First-principles data

Calculations on the point defect Va$_{\mathrm{Se}}^{×}$ (site 2 of 4) in Hg$_{3}$Zn$_{5}$S$_{4}$Se$_{4}$ in Pm (32-site supercell, all Δμ = 0 relative to the elemental phases) with SCAN+rVV10 (remark: doubtful: it includes the strain energy of another functional's geometry) yield a ΔE$_{f}$ of 1.82 eV.
Calculations on the point defect Co$_{\mathrm{Ni}}^{×}$ (site 2 of 3) in CoPt$_{3}$Ni$_{2}$ in C2/m (36-site supercell, all Δμ = 0 relative to the elemental phases) with BEEF-vdW (remark: doubtful: it includes the strain energy of another functional's geometry) yield a ΔE$_{f}$ of 0.03 eV.
Calculations on the point defect O$_{\mathrm{i}}^{×}$ in Ta$_{2}$Nb in I4/mmm (Nb-rich limit, 27-atom supercell) with PBEsol yield a ΔE$_{f}$ of -3.85 eV.
With HSE06, we obtain for the point defect Va$_{\mathrm{Rh}}^{×}$ (site 4 of 4) in Ir$_{2}$Rh$_{9}$Pt in P4/mmm (48-site supercell, all Δμ = 0 relative to the elemental phases) (remark: doubtful: it includes the strain energy of another functional's geometry) a ΔE$_{f}$ of 1.89 eV.
With PBEsol, we obtain for the point defect Va$_{\mathrm{Sr}}^{×}$ in Sr$_{2}$Ca$_{6}$IrPd in Fm-3m (30-site supercell, all Δμ = 0 relative to the elemental phases) a ΔE$_{f}$ of 0.83 eV.
Calculations on the point defect N$_{\mathrm{i}}^{×}$ in Cu$_{5}$Ge in R32 (Cu-rich limit, 24-atom supercell) with SG4 (remark: doubtful: it includes the strain energy of another functional's geometry) yield a ΔE$_{f}$ of 2.15 eV.
Calculations on the point defect Ga$_{\mathrm{Au}}^{×}$ (5-fold site) in Ba$_{2}$Au$_{3}$InGa$_{4}$ in P-4m2 (30-site supercell, all Δμ = 0 relative to the elemental phases) with MACE-MPA-0 (machine-learned potential) yield a ΔE$_{f}$ of 0.36 eV.
Calculations on the point defect Mo$_{\mathrm{Ta}}^{×}$ (site 2 of 2) in a sheet of Ta$_{2}$Mo$_{3}$S$_{10}$ (30-site supercell, all Δμ = 0 relative to the elemental phases) with MACE-MPA-0 (machine-learned potential) yield a ΔE$_{f}$ of 0.60 eV.
With HSE06, we obtain for the point defect Va$_{\mathrm{Bi}}^{×}$ (site 3 of 4) in CdGa$_{4}$Bi$_{4}$S in Cm (30-site supercell, all Δμ = 0 relative to the elemental phases) (remark: doubtful: it includes the strain energy of another functional's geometry) a ΔE$_{f}$ of 2.02 eV.
With MACE-MPA-0 (machine-learned potential), we obtain for a neutral Cd vacancy (next to 1 Se and 3 Te) in Cd3ZnSeTe3 in Pm (32-atom cell, from the pure elements) a ΔE$_{f}$ of 1.39 eV.
With PBEsol, we obtain for the point defect Va$_{\mathrm{B}}^{×}$ (site 3 of 3) in Ta$_{2}$NbMoB$_{4}$ in Amm2 (24-site supercell, all Δμ = 0 relative to the elemental phases) a ΔE$_{f}$ of 2.34 eV.
Calculations on the point defect Va$_{\mathrm{Hg}}^{×}$ in BeHg$_{3}$Te$_{4}$ in P-43m (32-site supercell, all Δμ = 0 relative to the elemental phases) with PBEsol (remark: doubtful) yield a ΔE$_{f}$ of 1.18 eV.
With PET-OMat-S (machine-learned potential), we obtain for the point defect Va$_{\mathrm{V}}^{×}$ (9-fold site) in V$_{3}$Te$_{2}$ in I4/mmm (Te-rich limit, 25-atom supercell) (remark: doubtful: it includes the strain energy of another functional's geometry) a ΔE$_{f}$ of 1.03 eV.
With PBEsol, we obtain for a neutral Te vacancy in Ba2AgCuTe2F2 in P-4m2 (32-atom cell, from the pure elements) a ΔE$_{f}$ of 1.71 eV.
With LDA, we obtain for the point defect Va$_{\mathrm{C}}^{×}$ in GeSi$_{6}$C in Pmm2 (32-site supercell, all Δμ = 0 relative to the elemental phases) (remark: doubtful: it includes the strain energy of another functional's geometry) a ΔE$_{f}$ of 0.25 eV.
Calculations on the point defect As$_{\mathrm{P}}^{×}$ (site 2 of 2) in ordered GaP$_{0.25}$As$_{0.75}$ in Pm (32-site supercell, all Δμ = 0 relative to the elemental phases) with PBEsol yield a ΔE$_{f}$ of 0.16 eV.
Calculations on the point defect In$_{\mathrm{Ga}}^{×}$ (site 2 of 4) in In$_{2}$Ga$_{2}$P$_{3}$As in Pm (32-site supercell, all Δμ = 0 relative to the elemental phases) with r²SCAN+rVV10 yield a ΔE$_{f}$ of 0.28 eV.
Calculations on a neutral Se interstitial in Hf2SnS4Se2 in Cm (27-atom cell, from the pure elements) with r²SCAN+rVV10 (remark: doubtful: it includes the strain energy of another functional's geometry) yield a ΔE$_{f}$ of 1.63 eV.
Calculations on the point defect Va$_{\mathrm{Pt}}^{×}$ (next to 4 Nb and 8 Pt) in NbPt$_{5}$Pd$_{2}$ in I4/mmm (32-site supercell, all Δμ = 0 relative to the elemental phases) with r²SCAN+SOC (remark: doubtful: it includes the strain energy of another functional's geometry) yield a ΔE$_{f}$ of 1.16 eV.
With PBEsol, we obtain for the point defect Va$_{\mathrm{O}}^{×}$ (site 1 of 8) in HfZrGe$_{2}$O$_{8}$ in Pm (24-site supercell, all Δμ = 0 relative to the elemental phases) a ΔE$_{f}$ of 4.58 eV.
Calculations on the point defect Pd$_{\mathrm{Au}}^{×}$ in PdAuSnBi in P3m1 (36-site supercell, all Δμ = 0 relative to the elemental phases) with r2SCAN yield a ΔE$_{f}$ of -0.51 eV.
With r2SCAN, we obtain for the point defect Va$_{\mathrm{Sr}}^{×}$ in SrY$_{3}$In$_{4}$ in P4/mmm (32-site supercell, all Δμ = 0 relative to the elemental phases) a ΔE$_{f}$ of 1.41 eV.
Calculations on the point defect Bi$_{\mathrm{i}}^{×}$ in InBi$_{2}$Te$_{4}$ in R-3m (28-site supercell, all Δμ = 0 relative to the elemental phases) with MS-B86bl (remark: doubtful: it includes the strain energy of another functional's geometry) yield a ΔE$_{f}$ of 1.09 eV.
Calculations on the point defect Ga$_{\mathrm{i}}^{×}$ in GaAl$_{2}$PSb$_{2}$ in P3m1 (54-site supercell, all Δμ = 0 relative to the elemental phases) with MS-PBEl (remark: doubtful: it includes the strain energy of another functional's geometry) yield a ΔE$_{f}$ of 1.44 eV.